Gd-doped wurtzite AlN with Gd on 33.3% of cation sites, (0001) film at -1% biaxial strain, one quasi-random Al32Gd16N48 cell, single domain by r²SCAN (remark: not checked against measurements) → elastic constant C11 249 GPa, elastic constant C12 129 GPa, elastic constant C13 121 GPa, elastic constant C33 250 GPa, elastic constant C44 62 GPa
the gas-phase dissociative ionization e⁻ + Si(OH)3(OMe) → Si(OH)3 + OCH3⁺ (rearranged) + 2 e⁻ by CCSD(T)//ωB97X-D3(BJ) (remark: not checked against measurements) → thermochemical threshold energy at 0 K 12.55 eV
F_O defect in melt-quenched amorphous InGaZnO4 (quench rate: 270 K/ps), mean over sites, Fermi level at the conduction band minimum, against ½F2 and ½O2 by HSE (remark: a learned potential made the glass; not checked against measurements; some of its traps are shallow in r2SCAN, and may ionise in a larger cell) → formation energy (charge -1) 0.45 eV
β-Ga2O3, Pt_Ga center, octahedral Ga site, charge +1, no free-carrier scattering, 1e20 defects/cm³ by PBEsol (partly with r2SCAN force constants) + T-matrix and Boltzmann transport (remark: the same calculation in r2SCAN missed its lab check on dopants that give free carriers; the defect's scattering is probably a little low; the longest shear waves are probably too slow) → mean phonon-defect scattering rate (1 THz) 0.48 ns⁻¹
bare tungsten(110), reaction Mo(MeCp)(CO)2(NO) → O* + C8H7MoNO2* (Mo(MeCp)(CO)2(NO) = dicarbonyl(methylcyclopentadienyl)(nitrosyl)molybdenum) at a full inhibitor layer of acetylacetone (enol) (bound by Hacac → C5H7O2* + ½ H2; 2.7 per nm²), 1.48 nm² cell by rev-vdW-DF2//r2SCAN+rVV10 (remark: not checked against measurements; a spectator ligand has slipped on or left its metal) → reaction energy (from the separated reactants to the adsorbed products) -1.10 eV
amorphous Al2O3 with 7.2 OH per nm², reaction O-H* + AlMe3 → O-AlMe2* + CH4 (AlMe3 = trimethylaluminium), 1.11 nm² cell, gas at 10 Pa by transition-state theory on r2SCAN+rVV10 (remark: not checked against measurements; one patch of a glass that a learned potential made; the slab has a lower form) → Arrhenius activation energy of desorption of the gaseous product (250 °C) 0.09 eV, log10 of the prefactor of desorption of the gaseous product in s⁻¹ (250 °C) 13.1, log10 of the rate constant of desorption of the gaseous product in s⁻¹ (250 °C) 12.2
gas-phase dissociative electron attachment e⁻ + Rh(C5Me5)(CO)2 → Rh(CO)2 + C5Me5⁻ by ωB97M-V//ωB97X-D3(BJ) (remark: not checked against measurements) → thermochemical threshold energy at 0 K 2.40 eV
gaseous LaCl3(C2H4), name: trichloro(ethylene)lanthanum by CCSD(T)//ωB97X-D3(BJ) (remark: not checked against measurements) → vertical ionization energy 11.00 eV, adiabatic ionization energy 9.73 eV, vertical electron affinity 0.79 eV, adiabatic electron affinity 1.74 eV, anion vertical detachment energy 2.56 eV
gaseous Zn(NMe2)2, name: bis(dimethylamido)zinc by binary-encounter-Bethe (BEB) theory on Hartree-Fock orbitals with an ωB97M-V threshold (remark: not checked against measurements) → total electron-impact ionization cross section at 8 eV 0.133 Å², total electron-impact ionization cross section at 10 eV 0.958 Å², total electron-impact ionization cross section at 12 eV 1.72 Å², total electron-impact ionization cross section at 15 eV 3.29 Å², total electron-impact ionization cross section at 20 eV 6.99 Å², total electron-impact ionization cross section at 30 eV 12.7 Å²
cubic TiC in Fm-3m, Ru_i diffusion by RPBE on r2SCAN geometries (remark: not checked against measurements) → migration barrier (in all three dimensions) 1.28 eV, solution energy at the highest saddle (against bulk Ru) 8.57 eV
H-covered Si(001)-2×1, reaction SiH4(g) + H* → SiH3* + H2(g) (exchange with a surface group; the molecule's Si atom gives one of its own H atoms to the leaving group, and takes the surface's) at a surface Si atom, 2.36 nm² cell by ωB97M-V//r2SCAN+rVV10 with a CCSD(T) cluster correction (remark: not checked against measurements) → activation barrier (from the adsorbed state) 2.63 eV, transition-state energy (relative to the separated reactants) 2.37 eV, reverse barrier (from the adsorbed products) 2.55 eV, overall barrier (largest rise from any state to a later one, desorption included) 2.63 eV
CaPdSn2 in Cmcm, r2SCAN structure, axes a < c < b by r2SCAN + spin-orbit coupling + Boltzmann transport with a constant mean free path (remark: not checked against measurements) → transverse orbital magnetoresistance Δρ/ρ (averaged over three axes, with field times mean free path at 100 T nm) 1.7 %, transverse orbital magnetoresistance Δρ/ρ (averaged over three axes, with field times mean free path at 1000 T nm) 36 %, longitudinal orbital magnetoresistance Δρ/ρ (averaged over three axes, with field times mean free path at 100 T nm) 0.58 %, longitudinal orbital magnetoresistance Δρ/ρ (averaged over three axes, with field times mean free path at 1000 T nm) 14 %
GaN(11-20) surface without adsorbates, reaction InCH3(g) → InCH3* (adsorption of a growth species), 1.14 nm² cell by ωB97M-V//r2SCAN+rVV10 (remark: not checked against measurements; includes a rearrangement of the surface) → adsorption energy (negative if bound) -2.32 eV
cyclo[C(CH2)CHCHCHCH]_ad + O_ad → cyclo[C(CH)CHCHCHCH]_ad + OH_ad on the (0001) surface of Ru by harmonic transition-state theory on RPBE//rev-vdW-DF2 → log10 of the forward rate constant in s⁻¹ (200 °C, per site at unit coverages) -5.1, log10 of the forward rate constant in s⁻¹ (300 °C, per site at unit coverages) -1.9, log10 of the forward rate constant in s⁻¹ (400 °C, per site at unit coverages) 0.3, log10 of the backward rate constant in s⁻¹ (300 °C, per site at unit coverages) 5.7
diamond-cubic Ge in Fd-3m, Pt on Ge's site, net spin 1 μB at charge +1 and 0 μB at charge 0 by DD-r2SCAN + one-dimensional multiphonon theory with HSE06 coupling (remark: the spin is unsure; such values missed their lab check badly, and real capture can be far faster) → direct multiphonon capture cross-section at 300 K (hole capture at charge 0) 9.7e-14 cm²
CHCHCH adsorbed on Ni-terminated δ-Ni2Si(100) (axes b < a < c) by rev-vdW-DF2 → net Bader charge on the adsorbate -1.11 e, work function change on adsorption (one adsorbate per 1.05 nm²) -0.37 eV, highest harmonic wavenumber of the adsorbate 3015 cm-1